Calculated properties

| Formula | System | Theory | Remark | e²qQ/h (⁹¹Zr) [MHz] | Quadrupolar asymmetry parameter ηQ |
|---|---|---|---|---|---|
| monoclinic zirconia | complex of hydrogen in an interstitial position and hydrogen in an interstitial position, charge +1, spin 1/2, about C1 symmetry, nucleus: Zr with 7 O at 2.13 to 2.25 Å and 1 H at 2.39 Å, with the most spin | HSE06 | not checked against measurements; this charge is never the stable one | -14.8 | 0.70 |